harmonic transition-state theory on rev-vdW-DF2 run on scission of surface-bound NH2NH into surface-bound NH2 and NH on Mo(111) (remark: this method missed its lab check on barriers) finished: log10 kf(200 °C) in s⁻¹ = 10.4, log10 kf(300 °C) in s⁻¹ = 10.9, log10 kf(400 °C) in s⁻¹ = 11.3, log10 of the reverse reaction rate per site in s⁻¹ at unit coverages and 300 °C = -7.6
harmonic transition-state theory on RPBE//rev-vdW-DF2 run on CH3CHC(O)CHC(a) → CH2CHC(O)CHC(a) + H(a) on the Ru(0001) facet finished: log10 kf(200 °C) in s⁻¹ = 8.3, log10 kf(300 °C) in s⁻¹ = 9.1, log10 kf(400 °C) in s⁻¹ = 9.7, log10 of the reverse reaction rate per site in s⁻¹ at unit coverages and 300 °C = 6.1